Si(001)-(2×1), bare except at the reaction site, reaction BCl* → B* + Cl* (decomposition of an adsorbed fragment; the group's Cl moves to a surface Si atom that is bonded to its site) bridging neighbouring atoms of two dimers in one row (Si and Si), slab model with a 2.36 nm² lateral cell by HSE06-D3(BJ)//r²SCAN+rVV10 (remark: r2SCAN+rVV10 missed its lab check on barriers; a state with two lone dangling bonds may have a lower, spin-polarized form; the surface rearranged as it relaxed) → activation energy 1.47 eV, reverse activation barrier Ea(rev) 1.15 eV
(101) face of low cristobalite (SiO2) bearing 4.9 F atoms per nm², etch step (*O)3SiF + Cl(g) → (*O)2SiClF + *O• (Cl• breaking the Si-O back bond, from the Si side), simulation box with 1.63 nm² in-plane area by HSE06-D3(BJ)//r²SCAN+rVV10 (remark: this method missed its lab check on barriers; a lower path may exist; semilocal DFT tends to lower or remove radicals' barriers) → forward barrier from the adsorbed state 1.57 eV, backward barrier 0.38 eV, overall energy barrier (largest rise from any state to a later one) 1.57 eV
a-Si3N4 with 4.3 NH2/nm² and 4.3 NH/nm², reaction C6H5S* + H2O → PhSH + OH* at a full inhibitor layer of benzenethiol (bound by PhSH + NH2* → C6H5S* + NH3; 3.4 per nm²), 1.16 nm² of surface per supercell by r²SCAN+rVV10 (remark: this method missed its lab check on layers' densities and losses; its edge-sharing tetrahedra may be unusually reactive; one patch of a glass that a learned potential made; the slab has a lower form) → activation energy Ea referenced to the adsorbed state 1.19 eV, transition-state energy relative to the separated reactants 0.84 eV, reaction energy before product desorption, relative to the separated reactants -0.72 eV, E(separated products) − E(separated reactants) -0.11 eV, E_des of the gaseous product 0.61 eV
a-HfO2 with a surface OH coverage of 6.7 per nm², reaction C6H15OSi* + H* → C6H16OSi at a full inhibitor layer of butyl(dimethylamino)dimethylsilane (bound by SiMe2(nBu)(NMe2) + H* → SiC6H15* + C2H7N; 2.5 per nm²), 1.19 nm² of surface per supercell by rev-vdW-DF2//r²SCAN+rVV10 (remark: r2SCAN+rVV10 missed its lab check on layers' densities and losses; crowded by its periodic images; one patch of a glass that a learned potential made) → activation barrier 0.39 eV
clean Ru(0001), reaction MoCp2H2 → MoH(C5H5)2* + H* (MoCp2H2 = bis(cyclopentadienyl)dihydridomolybdenum), 1.01 nm² of surface per supercell by rev-vdW-DF2//r²SCAN+rVV10 (remark: r2SCAN+rVV10 missed its lab check on barriers; a higher saddle may lie on the way; a lower path may exist; a structure isn't fully relaxed; crowded by its periodic images; the adsorbed molecule has a nearly broken bond) → activation energy Ea referenced to the adsorbed state 1.70 eV
clean Ge(001)-(2×1), reaction SiH4(g) → SiH3* + H* (dissociative adsorption) at neighbouring atoms of two dimers in one row (bare Ge and bare Ge), slab model with a 2.56 nm² lateral cell by RPBE//r²SCAN+rVV10 (remark: r2SCAN+rVV10 missed its lab check on barriers; a lower path may exist) → Ea (relative to the adsorbed state) 0.48 eV, transition-state energy relative to the separated reactants 0.70 eV, reverse activation barrier Ea(rev) 1.34 eV, overall energy barrier (largest rise from any state to a later one) 0.70 eV
otherwise H-covered Si(001)-2×1, reaction SiH2Cl2(g) → SiH2Cl* + Cl* (dissociative adsorption) at the two atoms of one dimer (bare Ge and bare Ge), 2.36 nm² cell by HSE06-D3(BJ)//r²SCAN+rVV10 (remark: r2SCAN+rVV10 missed its lab check on barriers) → Ea (relative to the adsorbed state) 0.30 eV, transition-state energy relative to the separated reactants -0.23 eV, reverse activation barrier Ea(rev) 1.64 eV, overall energy barrier (largest rise from any state to a later one) 0.30 eV
bare TiN(100), reaction MoF6 → MoF5* + F* at a full inhibitor layer of butylphosphonic acid (bound by BuPO3H2 → PC4H10O3* + ½ H2; 5.6 per nm²), 1.78 nm² cell by rev-vdW-DF2//r²SCAN+rVV10 (remark: not checked against measurements; from a constrained structure, not a true saddle; its electronic state is in doubt; the adsorbed precursor is ionized, so this holds only at about one per cell) → activation energy Ea referenced to the adsorbed state 6.78 eV
bare Cu(111), reaction C2H5S* + H2O → EtSH + OH* at a full inhibitor layer of ethanethiol (bound by EtSH → C2H5S* + ½ H2; 6.1 per nm²), 1.48 nm² cell by optB88-vdW//r²SCAN+rVV10 (remark: r2SCAN+rVV10 missed its lab check on layers' densities and losses; a lower path may exist) → activation energy Ea referenced to the adsorbed state 0.97 eV, transition-state energy relative to the separated reactants 0.83 eV